DFT results

Within TM, the (11-20) surface of yttrium copper silicide YCuSi in P-6m2 (film thickness 8.1 Å) is found to have a density of states N(E) averaged over approximately EF ± 0.2 eV of 0.550 states/eV per atom.